First-principles data

## C10H14CuIS2 in C2/m
r2SCAN+rVV10 results
calculated density: 2.05 g/cc